DFT results

At the PET-OMat-S (machine-learned potential) level, a substitutional Zn dopant (ZnNi) in hexagonal close-packed Ni (site fraction 1/36) shows a substitution energy E_sub of -0.4 eV.
According to MACE-MPA-0 (machine-learned potential), a B substitutional on Ni (BNi) in Fe2Co3Pt2Ni in No. 5 (site fraction 1/4) has a substitution energy E_sub of 1.5 eV.
According to PBEsol, a Bi substitutional on As (BiAs) (6-fold site) in Zn4As2Se in No. 63 (site fraction 1/8) has a substitution energy E_sub of 1.0 eV.
According to WC, an In substitutional on Nb (InNb) in NbTe4 in No. 15 (site fraction 1/6) (remark: doubtful: it includes the strain energy of another functional's geometry) has a substitution energy E_sub of 2.3 eV.
According to HSE06, a Ga substitutional on Zn (GaZn) in MgHfZn2 in No. 225 (site fraction 1/16) has a substitution energy E_sub of -0.1 eV.
According to PET-OMat-S (machine-learned potential), Cr substituting for Cd in stannite Cu2CdSiTe4 in I-42m (1 in 4) has a substitution energy E_sub of 1.2 eV.
According to LDA, an As substitutional on Sn (AsSn) in Ca2SnO4 in No. 55 (site fraction 1/4) (remark: doubtful: it includes the strain energy of another functional's geometry) has a substitution energy E_sub of 2.5 eV.
According to r2SCAN+rVV10, Zn substituting for Sb (site 1 of 2) in GeSb2Te4 in R3m (1 in 8) (remark: doubtful) has a substitution energy E_sub of -0.2 eV.
At the HSE06 level, a Sb substitutional on Bi (SbBi) in Cs4Au2AsBi in No. 38 (site fraction 1/4) shows a substitution energy E_sub of -0.3 eV.
According to PBEsol, a Na substitutional on Ni (NaNi) in L12 Ni3Sn (site fraction 1/24) has a substitution energy E_sub of 1.9 eV.
According to OFR2, La substituting for Ba (10-fold site) in Ba2V3O9 in P21 (1 in 4) (remark: doubtful: it includes the strain energy of another functional's geometry) has a substitution energy E_sub of -1.6 eV.
According to HSE06, a Ga substitutional on Si (GaSi) in NiSiP2 in No. 156 (site fraction 1/9) (remark: doubtful: this method may have relaxed the cell to another structure than the given one) has a substitution energy E_sub of 0.0 eV.